DFT results

crystal & space group & system & theory & net spin moment (charge +1) [μB] & net spin moment (charge 0) [μB] & net spin moment (charge -1) [μB] & net spin moment (charge -2) [μB] \\
\hline
monoclinic HfO$_2$ & P2$_1$/c, no. 14 & vacancy-Y pair (V$_\text{O}$–Y$_\text{Hf}$) & hybrid DFT (HSE06) & 0 & 1 & 0 & 1 \\